First-principles data

At the HSE06 level, an O vacancy with added S near the interface of amorphous SiO2 on amorphous InGaZnO4 (5.6 Å into the amorphous SiO2 from interface 1) (remark: one site in one model; not checked against measurements) shows a binding energy (positive if bound) relative to a free S atom (charge +1 before and after) of 3.52 eV and a binding energy (positive if bound) relative to a free S atom (charge 0 before and after) of 4.63 eV.
According to HSE06, an O vacancy plus S close to the interface between monoclinic-phase HfO₂(001) and amorphous SiO₂ (0.2 Å into the monoclinic HfO2 from interface 1) (remark: one site in one model; the defect moves or rebonds away from this site; includes a wider rearrangement of the stack; not checked against measurements) has a binding energy (positive if bound) relative to a free S atom (charge +2 before and after) of 0.75 eV, a binding energy (positive if bound) relative to a free S atom (charge +1 before and after) of 4.18 eV and a binding energy (positive if bound) relative to a free S atom (Fermi level at the VBM of monoclinic HfO2) of 0.75 eV.
According to HISS, an As dangling bond backed by one each of Al, Ga and In, with an S atom added, near the interface of Al₂O₃ on As-terminated In₀.₅Ga₀.₅As(001) (0.8 Å into the In0.5Ga0.5As from interface 2, the lower As-terminated (001) face of In0.5Ga0.5As against Al2O3) (remark: one site in one model; the carrier is trapped on other atoms nearby; the site was built around H, so may be tight; a lower structure may be missing; the passivant also bonds to other atoms; not checked against measurements) has a binding energy (positive if bound) relative to a free S atom (charge 0 before and after) of 3.55 eV.
At the HISS level, an N vacancy plus S close to the interface between Al₂O₃ and the (0001) face of GaN (1.5 Å into the GaN from interface 1, the Ga face, (0001), of GaN against Al2O3) (remark: one site in one model; the defect moves or rebonds away from this site; includes a wider rearrangement of the stack; not checked against measurements) shows a binding energy (positive if bound) relative to a free S atom (charge +1 before and after) of 4.41 eV and a binding energy (positive if bound) relative to a free S atom (Fermi level at mid-gap of GaN) of 4.41 eV.
At the r2SCAN level, the S-decorated •Si≡Si_3 center in the near-interface region of a HfO₂/Si(001) stack (0.6 Å into the Si from interface 1, the upper (001) face of Si against HfO2) (remark: one site in one model; the site was built around H, so may be tight; a lower structure may be missing; the passivant also bonds to other atoms; a nearby site is lower; a lower state of another sort isn't counted; its depth differs with its charge; not checked against measurements) shows a binding energy (positive if bound) relative to a free S atom (charge -1 before and after) of 3.80 eV.
At the HISS level, an O vacancy with added S near the interface of amorphous HfO2 on amorphous In2O3 (6.5 Å into the amorphous In2O3 from interface 1) (remark: one site in one model; not checked against measurements) shows a binding energy (positive if bound) relative to a free S atom (charge +1 before and after) of 3.21 eV and a binding energy (positive if bound) relative to a free S atom (charge 0 before and after) of 5.05 eV.